Simulation summary

| Crystal | Case | Method | Remark | Harmonic frequency [cm^-1] |
|---|---|---|---|---|
| alpha-cristobalite SiO2 (101) surface carrying 4.9 × 10¹⁴ single silanols/cm² | band of the wag of SiH2 bonded to two O (mixed with the Si-O stretch of OH bonded to Si; one mode per cell) at the reacting site after the step O-SiH3* + H2O → O-SiH2(OH)* + H2 (earlier: SiH3(NiPr2) binds at O-H and loses NiPr2 as HNiPr2), slab model with a cell area of 1.6 nm² | r2SCAN+rVV10 | such values missed their lab check in r2SCAN+rVV10; the product may have lower forms | 939 |